Calculated properties

According to harmonic transition-state theory on rev-vdW-DF2, the reaction Mo(C6H6)2* → Mo(cyclo[CCHCHCHCHCH])(C6H6)* + H* on Si-terminated tetragonal MoSi2(112) precovered with 4.8 H per nm² (1.65 nm² cell) (remark: this method missed its lab check on clean surfaces' barriers; the surface itself rearranges; any barrier to entering the layer is left out; may be too fast, as any rise to the separated fragments isn't counted) has a log10 of the reaction probability per collision from the gas (300 °C, if the layer doesn't block it) of -4.8.
According to RPBE, an As dangling bond (backed by one As, one Ga and one In) near the interface of Al2O3 on As-terminated In0.5Ga0.5As(001) (1.4 Å into the In0.5Ga0.5As from interface 2, the lower As-terminated (001) face of In0.5Ga0.5As against Al2O3, total charge 0, reaction: As• + HF → As-F + H) (remark: one path at one site in one model; not checked against measurements) has a reaction energy from separated reactants to separated products of 2.25 eV.
At the r²SCAN level, V_O–2F complex near the interface of a-HfO₂ on a-SiO₂ (5.5 Å into the amorphous HfO2 from interface 1) (remark: one site in one model; shallow levels aren't counted) shows a stable charge across the gap of amorphous HfO2 of 0.00 e.
According to rev-vdW-DF2, SiCl4 adsorbed on Si-terminated TaSi2(10-12) precovered with 17.7 Ta per nm² (1.53 nm² cell) (remark: the surface itself rearranges; an adsorbed state may be short-lived; it may split as it lands; the layer has a lower arrangement that the search missed) has a shortest bond from adsorbate Cl to surface Ta of 2.60 Å and a longest Cl-Si bond length within the adsorbate of 2.15 Å.
At the HSE06 ΔSCF level, a Ga atom (bonded to 4 O at 1.80 to 1.90 Å; 2.4 Å from the defect's centre; 6.8 Å into the amorphous InGaZnO4 from the interface) at an O vacancy with added 2 H (charge +4; 5.5 Å into the amorphous InGaZnO4 from the interface) in a stack of a-HfO₂/a-InGaZnO₄ stack (remark: atoms' shifts narrowly missed their lab check; one small model of the interface; includes a wider rearrangement of the stack; atoms move off their sites; the passivant doesn't stay bonded at the defect) shows a core-level Ga 2p binding-energy shift (relative to the mean line inside the amorphous InGaZnO4 without the defect) of 0.89 eV.
At the LC-ωPBE-D3(BJ)/SMD//B3LYP-D4 level, the aqueous cleavage of the Si-C bond of SiF3-CH=CH2 (a cluster model of a low-k film, as made or after a plasma) by HF2⁻ (3 further explicit waters, etchant at 1 mol/L, associative path) (remark: this method missed its lab check; no saddle was found, so a constrained structure stands in for it) shows a Gibbs energy of the first transition state relative to the separated reactants (Si-F forms, 25 °C) of 33.3 kJ/mol.
According to RPBE//rev-vdW-DF2, SiH2Cl2 adsorbed on Si-terminated MnP-type RhSi(011) (axes b < a < c) precovered with 4.4 PF3 per nm² (1.58 nm² cell) (remark: the same calculation in rev-vdW-DF2 missed its lab check on clean surfaces; an adsorbed state may be short-lived) has a change in adsorption energy from the clean surface (positive if weaker) of -0.08 eV.
At the transition-state theory on HSE06-D3(BJ) on r2SCAN+rVV10 geometries level, one Br atom on free-standing pristine monolayer 1H-WSe2 (remark: not checked against measurements; bonds of the sheet break open; new bonds form within the sheet; the atom probably desorbs more easily than it passes; rough, by a factor of ten or more; no tunnelling) shows a log10 of the rate of crossing the barrier through the sheet in s⁻¹ (from where it lands, 25 °C) of -113.9 and a log10 of the rate of crossing the barrier through the sheet in s⁻¹ (from where it lands, 400 °C) of -44.1.
According to RPBE, hydrogen at the coincidence-lattice interface of iridium (111) with the nitrogen-terminated (0001) face of WC-type TaN (one solute atom per 1.02 nm², matched at 16:13 surface cells, rotated by 13.9°, TaN strained by 2.7% and 2.7%) (remark: not checked against measurements; an idealized interface, with no sites tried inside the TaN) has a segregation energy from an interstitial site in bulk Ir (negative if bound) (most stable site) of -1.60 eV.
According to DD-RSH-CAM, Na substituting for Pb in galena (PbS) in Fm3̄m, No. 225 has a distance from the Na atom to its nearest neighbour, S (charge -1) of 2.97 Å and a displacement of the Na atom from the lattice site (charge -1) of 0.00 Å.
According to r²SCAN, Zn diffusion along the Σ13 (320)[001] symmetric tilt grain boundary in fcc Cu (remark: this method missed its lab check) has an energy of the substitutional Zn above the most stable state of Zn there of 0.00 eV, an energy of the pair of substitutional Zn and a vacancy on Cu sites above the most stable state of Zn there of 0.23 eV and an energy of the Zn interstitial or interstitialcy above the most stable state of Zn there of 0.28 eV.
According to r²SCAN, In diffusion along the (10-11)[1-210] symmetric tilt grain boundary in hcp Ru (remark: this method missed its lab check) has a migration barrier of the pair of substitutional In and a vacancy on Ru sites (along [1-210]) of 2.26 eV and a migration barrier of the pair of substitutional In and a vacancy on Ru sites (along [10-1-2]) of 2.99 eV.